First-principles data

Task: estimate the PBEsol result for Mo6RuNi in Pm-3.
Answer: cell parameter a 4.882 Å

Q: What does vdW-DF-C09 give for a sheet of CdGeI4 in Pm, #6 (2 layers thick)?
A: The CBM depth below vacuum is 4.02 eV.

Task: estimate the PBEsol result for a (110) film of SeSn (thickness t ≈ 11 Å) (remark: doubtful: the k-mesh, or the interpolation on it, may be too coarse).
Answer: vacuum work function 4.09 eV

Q: What does EAM (force field) give for the (110) surface plane of Ni in Fm-3m, #225 (d_slab = 7.3 Å)?
A: The surface energy σ is 1.72 J/m².
As measured, Ni (Fm-3m) has a mean surface energy of 2.3 J/m².